Computed values

According to DFT-PBEsol, Sr3CaN2F2 [R-3m] has an enthalpy of formation of -2.0 eV per atom.
At the PET-OMat-S (machine-learned potential) level, MgPt2Ga [I4/mmm] shows an enthalpy of formation of -0.7 eV per atom.
According to DFT-HSE06, LiCa₂NS [P4/mmm, #123] (remark: doubtful: it includes the strain energy of another functional's geometry) has an enthalpy of formation of -1.3 eV per atom.
According to DFT-HSE06, fergusonite LuTaO₄ [C2/c, #15] (remark: doubtful: it includes the strain energy of another functional's geometry) has an enthalpy of formation of -3.4 eV per atom.
At the DFT-r2SCAN level, CdBr₃ [C2, #5] (remark: doubtful: it relaxed to a cell whose proportions differ from the given one's by over 8%) shows an enthalpy of formation of -0.9 eV per atom.
At the WC level, PbMgCd₂Zn₂Se₆ [Cm, #8] (remark: doubtful: it includes the strain energy of another functional's geometry) shows an enthalpy of formation of -0.6 eV per atom.
At the DFT-HSE06 level, NaK₂I₃ [I4/mmm, #139] (remark: doubtful: it includes the strain energy of another functional's geometry) shows an enthalpy of formation of -1.6 eV per atom.
At the r²SCAN+D3(BJ) level, HfTiSe2Te2 [P-3m1] shows an enthalpy of formation of -1.1 eV per atom.
At the TM level, GaAlO₃ [R-3, #148] shows an enthalpy of formation of -2.6 eV per atom.
According to DFT (LDA), ordered Hf₀.₅Ti₀.₅GeO₄ [Cmmm, #65] has an enthalpy of formation of -2.8 eV per atom.
At the DFT-PBEsol level, ordered Cs₀.₂Rb₀.₄K₀.₄H [C2/m, #12] shows an enthalpy of formation of -0.2 eV per atom.
At the DFT-r2SCAN level, CoNi₂Fe₃ [C2/m, #12] (remark: doubtful: it relaxed to a cell whose proportions differ from the given one's by over 8%) shows an enthalpy of formation of -0.1 eV per atom.
At the DFT-HSE06 level, KLiHgTe₂ [I-4m2, #119] shows an enthalpy of formation of -0.9 eV per atom.
According to SOGGA, Ba₄Pb₃O₁₀ [I4/mmm, #139] has an enthalpy of formation of -1.9 eV per atom.
According to DFT-PBEsol, TaRhAu₂ [P4/mmm, #123] has an enthalpy of formation of 0.0 eV per atom.
According to DFT-HSE06, ordered Ba₀.₅Sr₀.₅CuP [P-3m1, #164] has an enthalpy of formation of -0.9 eV per atom.